Within r2SCAN+rVV10, a free-standing (001) film of 6 cation layers cut from antipolar orthorhombic (Pbca) HfO2 (indexed on a 10.0 × 5.2 × 5.0 Å cell, with 2 HF taken up on each face per 52 Å² cell) (remark: not checked against measurements; sensitive to the arrangement of H; the k-mesh can miss a band edge) is found to have an ionization energy averaged over both surfaces of 8.00 eV, an average electron affinity (EA) of the top and bottom surfaces of 3.40 eV and a calculated energy gap (counting any surface states) of 4.59 eV.
Within r2SCAN+rVV10, an antipolar Pbca ZrO2 (001) slab in vacuum (6 cation layers) (hkl in the 10.1 × 5.3 × 5.1 Å cell setting, 2 H2O/53 Å² adsorbed on each face) (remark: not checked against measurements; sensitive to the arrangement of H; the k-mesh can miss a band edge) is found to have an ionization energy averaged over both surfaces of 6.42 eV, an average electron affinity (EA) of the top and bottom surfaces of 1.99 eV and a calculated energy gap (counting any surface states) of 4.43 eV.
a substrate-free Hf0.5Zr0.5O2 film with a thickness of 12 cation layers, cut parallel to the (101) plane of the polar Pca21 crystal (spontaneous polarization along c, Hf/Zr/Hf/Zr plane sequence, 1 OH⁻/37 Å² added to the + face, 1 H⁺/37 Å² to the − face) was studied in r2SCAN+rVV10 (remark: the same calculation in HSE06 missed its lab check; sensitive to the arrangement of H; the k-mesh can miss a band edge), where its IP (bulk VBM, P⁺ surface) equals 6.34 eV and its IE from the bulk valence band edge (P⁻ face) equals 5.91 eV.